- GaLiTe2 (R3m), substitutional Ti on the Ga site, substituted fraction x = 1/7: PBEsol density of states within about 0.4 eV of the Fermi level 0.175 states/eV per atom, spin polarisation near the Fermi level 37.01 %, net spin moment of the cell 0.905 μB, largest spin moment on one atom 0.494 μB
- In4N3As (Cm): LAK density of states within about 0.4 eV of the Fermi level 0.073 states/eV per atom
- WNb2CN2 (Amm2), substitutional Sb on the Nb site (next to 2 C and 4 N), substituted fraction x = 1/10: PBEsol density of states within about 0.4 eV of the Fermi level 0.150 states/eV per atom
- NbTaVC3 (P3m1), neutral missing vanadium atom, 24 atoms/cell: r2SCAN density of states within about 0.4 eV of the Fermi level 0.314 states/eV per atom
- Au4Ti (C2/m), substitutional Mn on the Ti site, substituted fraction x = 1/6: PBE density of states within about 0.4 eV of the Fermi level 0.437 states/eV per atom, spin polarisation near the Fermi level 6.02 %, net spin moment of the cell 4.731 μB, largest spin moment on one atom 4.138 μB
- hexagonal ReB2, substitutional P on the B site, substituted fraction x = 1/16: r2SCAN density of states within about 0.4 eV of the Fermi level 0.162 states/eV per atom
- GaIn2Te2Se (P3m1), substitutional Pb on the In site (next to 6 Te), x_Pb = 25%: optB86b-vdW density of states within about 0.4 eV of the Fermi level 0.342 states/eV per atom
- Cu3Ni2 (R-3m), substitutional Pt on the Ni site, x_Pt = 12.5%: PBEsol density of states within about 0.4 eV of the Fermi level 0.793 states/eV per atom
- Au, neutral vacancy, 27 atoms/cell: PBE (remark: doubtful) density of states within about 0.4 eV of the Fermi level 0.347 states/eV per atom
- ordered NiGe0.25Si0.75 (Pm), neutral C interstitial, 32 atoms/cell: r2SCAN+rVV10 density of states within about 0.4 eV of the Fermi level 0.318 states/eV per atom
- ZrHfAl4C5 (Cm), substitutional Ge on the Al site (site 2 of 4), substituted fraction x = 1/12: RPBE density of states within about 0.4 eV of the Fermi level 0.093 states/eV per atom
- 1T-TiSe2, neutral Cu interstitial, biaxially strained by -3.6% in the (0001) plane, cell of 27 atoms: r2SCAN+rVV10 density of states within about 0.4 eV of the Fermi level 0.322 states/eV per atom
- AlW3C2 (P63/mmc): r2SCAN density of states within about 0.4 eV of the Fermi level 0.637 states/eV per atom
- Nb2Sc2BC (Cm), substitutional Hf on the Sc site (site 3 of 3), x_Hf = 12.5%: LDA density of states within about 0.4 eV of the Fermi level 0.617 states/eV per atom
- ZrPbSe3 (Cm): PBE (remark: doubtful: the average over energy may be far from the value at the Fermi level itself, and can even change the other way) density of states within about 0.4 eV of the Fermi level 0.239 states/eV per atom
- Co5Ru2Ge2Si2 (P3m1), substitutional Al on the Co site (next to 3 Co, 4 Ge, 3 Ru and 1 Si), x_Al = 20%: LAK density of states within about 0.4 eV of the Fermi level 0.497 states/eV per atom, spin polarisation near the Fermi level -32.01 %, net spin moment of the cell 5.191 μB, largest spin moment on one atom 1.975 μB
- Fe2Li2PAs (P4mm), substitutional Se on the P site, substituted fraction x = 1/4: PBE density of states within about 0.4 eV of the Fermi level 0.538 states/eV per atom, net spin moment of the cell 0.017 μB, largest spin moment on one atom 0.003 μB, spin polarisation near the Fermi level -2.83 %
- Ni3IrGe2Si2 (Pm): SCAN density of states within about 0.4 eV of the Fermi level 0.285 states/eV per atom
- ordered Sn0.25Si0.25Ge0.5 (P3m1), biaxially strained by +2% in the (0001) plane: LDA density of states within about 0.4 eV of the Fermi level 0.123 states/eV per atom
- HfC (I4/mmm), under +0.5% of biaxial strain in the (001) plane: WC density of states within about 0.4 eV of the Fermi level 0.151 states/eV per atom
- NbTaHf2C4 (P2/m), neutral missing Ta atom, 32 atoms/cell: PBEsol density of states within about 0.4 eV of the Fermi level 0.249 states/eV per atom
- 1T-NiTe2 (P-3m1): PW91 density of states within about 0.4 eV of the Fermi level 0.538 states/eV per atom
- SnGe2 (P3m1), substitutional As on the Ge site (next to 3 Ge and 1 Sn), substituted fraction x = 1/16: PBEsol density of states within about 0.4 eV of the Fermi level 0.142 states/eV per atom
- WNbSe4 (P-6m2), biaxially strained by -2.4% in the (0001) plane: PBE+D3(BJ) density of states within about 0.4 eV of the Fermi level 0.424 states/eV per atom